formula  symmetry  case  theory  result
monoclinic As2Se3  P21/c  platinum interstitial defect  r²SCAN+rVV10  Bader charge of the Pt atom in charge state +2 0.08 e; Bader charge of the Pt atom in charge state 0 -0.21 e; Bader charge of the Pt atom in charge state -2 -0.27 e
orthorhombic SrBi2Ta2O9  Cmc21  platinum substitutional on strontium  DFT (r2SCAN)  Bader charge of the Pt atom in charge state +4 1.59 e; Bader charge of the Pt atom in charge state +2 1.53 e; Bader charge of the Pt atom in charge state 0 0.79 e; Bader charge of the Pt atom in charge state -2 0.00 e
B4C  Cm  platinum interstitial defect  DFT (r2SCAN)  Bader charge of the Pt atom in charge state +2 -0.52 e; Bader charge of the Pt atom in charge state +1 -0.41 e; Bader charge of the Pt atom in charge state 0 -0.46 e; Bader charge of the Pt atom in charge state -2 -0.72 e